V-Au-Ga compound V$_{4}$AuGa (Cmmm, orthorhombic)
functional: HSE06
softest optical mode frequency at q = 0 (negative if unstable): 56.82 cm-1

AcKSe$_{2}$ (actinium potassium selenide) (R$\bar{3}$m, rhombohedral)
functional: r2SCAN
softest optical mode frequency at q = 0 (negative if unstable): 85.20 cm-1
average high-frequency dielectric constant: 4.489
long-wavelength refractive index n$_{∞}$ averaged over polarisation directions: 2.119
birefringence (n$_{e}$ − n$_{o}$): -0.238